Computed values

HSE06 on r2SCAN geometries predicts that the F-43m BP host with germanium incorporated at 1.56% of the phosphorus lattice positions (6.7×10²⁰ cm⁻³) (periodic array of neutral dopants, at the undoped r2SCAN lattice, no spin-orbit coupling) (remark: not checked against measurements) has a dopant-induced energy shift of the lowest-lying state split from the valence-band edge of -0.657 eV, a spectral weight w of the lowest-lying state split from the VB edge of 10 %, a doping-induced shift of the second-lowest sublevel of the split valence band edge of 0.167 eV and a spectral weight of the second-lowest sublevel of the split valence band edge of 89 %. LAK on r2SCAN geometries gives SiGe (F-43m) with V on 6.25% of the Si sites (1.5×10²¹ cm⁻³) (ordered alloy, periodic array of neutral dopants, at the undoped r2SCAN lattice, no spin-orbit coupling) (remark: not checked against measurements) a doping-induced valence-band-edge shift ΔEv for the lowest split component (majority spin) of -0.257 eV, a majority-spin VB edge spectral weight in the lowest split component of 80 %, a ΔE_VBM (doped − undoped, 2nd-lowest sublevel, maj. spin) of 1.962 eV and a majority-spin spectral weight of the second-lowest level of the split valence band edge of 12 %. TASK on r2SCAN geometries gives ZnO:Mn (P6₃mc) with [Mn] = 5.9×10²⁰ cm⁻³ (1.39% of Zn sites) (periodic array of neutral dopants, at the undoped r2SCAN lattice, no spin-orbit coupling) (remark: not checked against measurements) a doping-induced valence-band-edge shift ΔEv for the lowest split component (majority spin) of -0.042 eV, a majority-spin VB edge spectral weight in the lowest split component of 81 %, a ΔE_VBM (doped − undoped, 2nd-lowest sublevel, maj. spin) of 0.619 eV and a majority-spin spectral weight of the second-lowest level of the split valence band edge of 13 %. LAK on r2SCAN geometries predicts that In2O3 (Ia-3) doped with selenium to 9.5×10²⁰ cm⁻³ (3.12% of the indium sites) (periodic array of neutral dopants, site beside 6 O, at the undoped r2SCAN lattice, site symmetry 1, no spin-orbit coupling) (remark: not checked against measurements; another form is close in energy, and other methods may prefer it) has a dopant-induced energy shift of the lowest-lying state split from the valence-band edge of -0.278 eV, a spectral weight w of the lowest-lying state split from the VB edge of 11 %, a doping-induced shift of the second-lowest sublevel of the split valence band edge of -0.125 eV, a spectral weight of the second-lowest sublevel of the split valence band edge of 20 %, a ΔE on doping of the third-lowest level into which the VB edge splits of 0.058 eV and a spectral weight of the third-lowest component of the split valence band edge of 52 %. LAK on r2SCAN geometries predicts that SnO2:I (P42/mnm, 3.12% of the O sublattice, [I] = 1.7×10²¹ cm⁻³) (periodic array of neutral dopants, at the undoped r2SCAN lattice, site symmetry m, no spin-orbit coupling) (remark: not checked against measurements; the host is distorted throughout the cell; another form is close in energy, and other methods may prefer it) has a dopant-induced energy shift of the lowest-lying state split from the valence-band edge of -0.224 eV, a spectral weight w of the lowest-lying state split from the VB edge of 65 %, a doping-induced shift of the second-lowest sublevel of the split valence band edge of 0.320 eV and a spectral weight of the second-lowest sublevel of the split valence band edge of 13 %.